First-principles data

With Boltzmann equation in PET-MAD (on a structure that the potential relaxed and DFT didn't), we obtain for LuScS3 (Pmmn) (temperature: 300) a mean lattice thermal conductivity at 300 K by the Boltzmann equation in a learned potential of 6.90 W/(m K), a lattice thermal conductivity in its best direction at 300 K by the Boltzmann equation in a learned potential of 8.90 W/(m K), a lattice thermal conductivity in its worst direction at 300 K by the Boltzmann equation in a learned potential of 3.40 W/(m K), a ratio of the best direction's lattice thermal conductivity to the worst's at 300 K by the Boltzmann equation in a learned potential of 2.61, a mean lattice thermal conductivity with one isotope of each element at 300 K by the Boltzmann equation in a learned potential of 7.00 W/(m K) and a mean width of the phonons, as a share of their frequency, at 300 K by the Boltzmann equation in a learned potential of 1.5 %.

Calculations on alpha-caesium antimony chloride (P$\bar{3}$m1, trigonal) with r2SCAN+rVV10 with independent particles and HSE06's gap, at 589 nm yield a birefringence at 589 nm, if that lies below the direct gap of 0.012 and a refractive index at 589 nm, if that lies below the direct gap of 2.12.

With r2SCAN+rVV10, we obtain for AgK$_2$P (Cmcm, orthorhombic) a static dielectric constant of 10.1.

With r2SCAN with independent particles and HSE06's gap, we obtain for CsP$_5$ (Imm2, orthorhombic) an electronic permittivity by independent particles of 4.87, a spread of the onset of absorption between polarisations of 0.18 eV, a limiting solar efficiency of a film 500 nm thick of 5.8 % and an absorption coefficient at 589 nm of 0.00 per μm.

Calculations on Pt2NiGe (I4/mcm) with r2SCAN, for the best-conducting or the mean polarisation yield an energy of the lowest plasmon for the best-conducting or the mean polarisation of 15.99 eV.

With PBEsol, we obtain for Ir$_5$VScP$_2$ (P4/mmm, tetragonal) a calculated band gap of 0.00 eV.

With PBEsol, quasi-harmonic to first order, we obtain for HgAuYb (P$\bar{6}$2m, hexagonal) a mean linear thermal expansion at 300 K by PBEsol of 17.1 10⁻⁶/K, a mean linear thermal expansion from 300 to 1000 K by PBEsol of 17.4 10⁻⁶/K, a mean Grüneisen parameter at 300 K by PBEsol of 1.87 and a thermal pressure coefficient at 300 K by PBEsol of 3.56 MPa/K.

Calculations on corrosive sublimate (Pnma, orthorhombic) with the Bethe-Salpeter equation (on r2SCAN's bands) yield a binding energy of the lowest singlet exciton by the Bethe-Salpeter equation of 0.601 eV, a height of the first bright exciton above the lowest singlet of 330 meV and a height of the lowest singlet exciton above the lowest triplet of 321.8 meV.

Calculations on CuYLu$_2$ (P4/mmm, tetragonal) with r2SCAN yield a density of 8.25 g/cm³, an energy above competing phases of 64 meV/atom, a cohesive energy of 4.25 eV/atom and a states at Fermi level of 1.06 per eV per atom.

Calculations on Tl2CdThSe4 (P2/m) with r2SCAN (remark: without LO-TO splitting) yield a highest zone-center phonon of 177 cm⁻¹.

Calculations on NaCl-type zirconium monoarsenide with PBEsol yield a logarithmic mean energy of the phonons that couple of 13.2 meV, a London penetration depth without defects of 43 nm, a coherence length without defects of 104 nm, a spread of the superconducting gap over the Fermi surface of 71 %, a product of λ and the phonons' mean square energy of 192 meV² and a thermodynamic critical field at 0 K of 55 mT.

With r2SCAN+rVV10, we obtain for TiHg$_2$CaF$_6$ (Fm$\bar{3}$m, cubic) a density of 6.35 g/cm³, an energy above competing phases of 165 meV/atom and a cohesive energy of 4.38 eV/atom.